Simulation summary

B3LYP-D4/C-PCM predicts that the third transition state in the aqueous cleavage of the Si-N bond of Si(NH2)3-NHSiH3 (a cluster model of silicon nitride) by water (helped by H2PO4⁻) (3 further explicit waters, etchant at 1 mol/L, associative path; at this point: H transfer) has a distance between the central Si and the leaving N of 1.882 Å and an absolute value of the imaginary frequency of 705 cm⁻¹.